Computed values

## Ba2PdGa [R3m]
SevenNet-l3i5 (machine-learned potential) results
formation energy: -0.64 eV per atom

## Ru1 W4 [#87]
MS-PBEl results
remark: doubtful: it includes the strain energy of another functional's geometry
formation energy: 0.13 eV per atom

## Cu1 Ga3 Sb2 Te2 [#115]
PET-OMAD-S (machine-learned potential) results
lowest optical phonon at the zone centre (negative if imaginary): 46.60 cm⁻¹

## Al1 Cu1 Se2 [#84]
PET-OMAD-S (machine-learned potential) results
elastic constant C44: 0.76 GPa
Poisson's ratio (Hill average): 0.347
longitudinal speed of sound in a polycrystal: 2.115 km/s
transverse speed of sound in a polycrystal: 1.024 km/s
elastic Debye temperature: 117.8 K

## MgGaAlSe2Te2 [C2]
r2SCAN+rVV10 results
formation energy: -0.82 eV per atom

## TaNi4 [I4/m]
MACE-MPA-0 (machine-learned potential) results
volume: 12.1 Å³ per atom

## In1 Lu1 Sc1 [#129]
DFT-r2SCAN results
resistivity from phonons at 300 K (in the basal plane): 86.89 μΩ cm
resistivity from phonons at 300 K (along c): 172.3 μΩ cm
electron-phonon coupling constant λ: 0.633
electrons' mean free path at 300 K: 2.713 nm

## Cd2 Mg5 O7 [#160]
DFT-r2SCAN results
bulk modulus: 116 GPa

## WC-type ZrS, biaxially strained by +1% in the (10-10) plane
HISS results
energy relative to the unstrained cell: 3.332 meV/atom
mean in-plane stress, positive in tension: 3.053 GPa

## Lu4Ir2AgAuC2 [I4/mmm]
MACE-MPA-0 (machine-learned potential) results
elastic constant C44: 36.33 GPa
Poisson's ratio (Hill average): 0.344
longitudinal speed of sound in a polycrystal: 3.922 km/s
transverse speed of sound in a polycrystal: 1.910 km/s
elastic Debye temperature: 242.7 K

## Pd2 Ti1 [#139], uniaxial [001] strain of -3%, laterally clamped
DFT-r2SCAN results
density of states within about 0.2 eV of the Fermi level: 0.629 states/eV per atom
mean Fermi velocity: 3.367 10⁵ m/s
energy relative to the unstrained cell: 11.16 meV/atom
uniaxial stress, positive in tension: -8.324 GPa

## Au1 Ga1 Mg1 Se3 [#8]
DFT (LDA) results
density of states within about 0.2 eV of the Fermi level: 0.042 states/eV per atom